First-principles data

[PBE+rVV10L] Ti2CdSi in I4/mmm (remark: doubtful: it includes the strain energy of another functional's geometry): ΔE_f = -0.2 eV/atom
[DFT (PBE)] HfTiTaN₃ in P-3m1, trigonal, ordering with P-3m1 symmetry, 33% of pairs unlike (remark: doubtful: it includes the strain energy of another functional's geometry): ΔE_f = -1.6 eV/atom
[PET-MAD-S 1.6 (machine-learned potential)] Ge₅Si₁₁ in Pm, monoclinic: ΔE_f = 0.0 eV/atom
[DFT-LDA] Ba₂PbHfO₆ in P4/mmm, tetragonal (remark: doubtful: it includes the strain energy of another functional's geometry): ΔE_f = -2.9 eV/atom
[DFT (PBE)] NiCu2Ru in P4/mmm: ΔE_f = 0.3 eV/atom
[r2SCAN meta-GGA] TaNb2N3 in P-6m2: ΔE_f = -1.3 eV/atom
[DFT (PBEsol)] SnGe2Te3 in P1, P1 order with 50% unlike pairs: ΔE_f = -0.2 eV/atom
[DFT (PBE)] Y₆FeCo₃Ni₁₄ in R3m, rhombohedral: ΔE_f = -0.3 eV/atom
[DFT (PBE)] In₂TeS in P4/mmm, tetragonal: ΔE_f = -0.4 eV/atom
[PBE+D3(BJ)] Bi3InS3Se3 in R3m: ΔE_f = -0.5 eV/atom
[r2SCAN+D3(BJ)] MoHfS₄ in P-6m2, hexagonal: ΔE_f = -1.3 eV/atom
[DFT (PBE)] Cu₂CoSiTe₄ in I-42m, tetragonal (remark: not the ground state): ΔE_f = 0.0 eV/atom